formula, system, theory, remark, result
antiparallel CdCl2/ZrSe2 heterobilayer with AbC BaC stacking (CdCl2 on top), "site order bottom to top, uppercase = anion, coherently strained layers", rev-vdW-DF2, not checked against measurements, "Δφ (electrostatic potential in vacuum, above minus below) 28.8 mV; in-plane rigid-layer mode frequency 13.0 cm⁻¹; rigid-layer breathing mode frequency 30.8 cm⁻¹"
bilayer of GaSe-type GaInSe2 (Se-In-Ga-Se from the bottom) on ZrSe2 midway between AbC AccA and AbC BaaB stacking, "site order bottom to top, uppercase = anion, coherently strained layers", optB86b-vdW, not checked against measurements, "Δφ (electrostatic potential in vacuum, above minus below) 291.4 mV"
a bilayer of HfSSe (S-Hf-Se from the bottom) in AbC CaB stacking, "sites lettered from the bottom, anions in capitals", optB86b-vdW, not checked against measurements, "Δφ (electrostatic potential in vacuum, above minus below) -45.2 mV"
an antiparallel bilayer of H-WTe2 on ZrS2 midway between AbC AcA and AbC BaB stacking, "sites lettered from the bottom, anions in capitals, strained to a common lattice", rev-vdW-DF2, "not checked against measurements; rough, as the gap is nearly or fully closed", "Δφ (electrostatic potential in vacuum, above minus below) 586.1 mV"
"SnSSe (S-Sn-Se upward) on SnS2, AbC AcB stacked heterobilayer", "site order bottom to top, uppercase = anion, coherently strained layers", HSE06-D3(BJ) on r2SCAN+rVV10 geometries, not checked against measurements, "Δφ (electrostatic potential in vacuum, above minus below) 326.2 mV"
bilayer of boron phosphide on WSSe (Se-W-S from the bottom) midway between AbA Ba and AbA Cb stacking, "site order bottom to top, uppercase = anion, coherently strained layers", HSE06-D3(BJ) on r2SCAN+rVV10 geometries, not checked against measurements, "Δφ (electrostatic potential in vacuum, above minus below) -646.9 mV"
parallel bilayer GaSe with AbbA BccB stacking, "8 GPa out-of-plane compression, bottom-to-top site notation, anions capitalized", rev-vdW-DF2, not checked against measurements, "Δφ (electrostatic potential in vacuum, above minus below) -60.7 mV; in-plane rigid-layer mode frequency 32.0 cm⁻¹; rigid-layer breathing mode frequency 56.6 cm⁻¹; ΔV (electrostatic potential averaged over atomic sites, top layer − bottom layer) -62.7 mV"
vertically stacked bilayer of PtSSe over SnS2 (PtSSe ordered S-Pt-Se from below) in AbC AbC stacking, "site order bottom to top, uppercase = anion, coherently strained layers", rev-vdW-DF2, not checked against measurements, "Δφ (electrostatic potential in vacuum, above minus below) 550.8 mV; in-plane rigid-layer mode frequency 23.6 cm⁻¹; rigid-layer breathing mode frequency 29.2 cm⁻¹"
a bilayer of GaSe-type Ga2SSe (S-Ga-Ga-Se from the bottom) on ZrS2 in AbC BaaB stacking, "sites lettered from the bottom, anions in capitals, strained to a common lattice", rev-vdW-DF2, not checked against measurements, "Δφ (electrostatic potential in vacuum, above minus below) 231.3 mV; in-plane rigid-layer mode frequency 14.1 cm⁻¹; rigid-layer breathing mode frequency 32.5 cm⁻¹"
"α-In2Se3-like In2Te3 homobilayer in AbBcA BaCcB registry (bottom layer tetrahedral side down, top layer tetrahedral side up)", "site letters run upward through the stack, cations lowercase and anions uppercase", optB86b-vdW, "not checked against measurements; a layer's own planes slip at some shifts, so it may keep its form only by symmetry", "Δφ (electrostatic potential in vacuum, above minus below) 63.1 mV; in-plane rigid-layer mode frequency 12.4 cm⁻¹; rigid-layer breathing mode frequency 19.5 cm⁻¹; ΔV (electrostatic potential averaged over atomic sites, top layer − bottom layer) 65.4 mV"
antiparallel bilayer of CdI2-type ZnBr2 on SnS2 midway between AbC AcB and AbC BaC stacking, "site order bottom to top, uppercase = anion, coherently strained layers", rev-vdW-DF2, not checked against measurements, "Δφ (electrostatic potential in vacuum, above minus below) 106.3 mV"
a bilayer of GaSe-type Ga2SeTe (Se-Ga-Ga-Te from the bottom) on SnSe2 in AbC CaaC stacking, "sites lettered from the bottom, anions in capitals, strained to a common lattice", rev-vdW-DF2, "not checked against measurements; rough, as the gap is nearly or fully closed", "Δφ (electrostatic potential in vacuum, above minus below) 505.7 mV"